Calculated properties

Q: What does HISS give for TiMo2TaSi4 (Pmm2) ([010] axis strained by +3%, remaining dimensions unchanged)?
A: The density of states within about 0.2 eV of the Fermi level is 0.292 states/eV per atom, the energy relative to the unstrained cell is 15.21 meV/atom and the uniaxial stress, positive in tension is 11.23 GPa.